Calculations on an M-phase (P21/c) ZrO₂ (001) film with 2 layers of metal ions and vacuum on both sides (unpassivated) with r2SCAN+rVV10 (remark: not checked against measurements; it may have no barrier to the lower form; only metastable) yield an effective coordination number in cation layer 1 (counted from the surface, mean of both faces) of 4.8.
Calculations on a T-phase (P42/nmc) HfO₂ (100) film with 8 layers of metal ions and vacuum on both sides (reference cell for hkl: 3.6 × 3.6 × 5.2 Å, adsorbate loading per face: 5 H₂O per 37 Å²) with r2SCAN+rVV10 (remark: not checked against measurements; it may have no barrier to the lower form; only metastable) yield an effective coordination number in cation layer 1 (counted from the surface, mean of both faces) of 6.5, an effective coordination number in cation layer 2 (counted from the surface, mean of both faces) of 7.0, an effective coordination number in cation layer 3 (counted from the surface, mean of both faces) of 7.0 and an effective coordination number in cation layer 4 (counted from the surface, mean of both faces) of 6.8.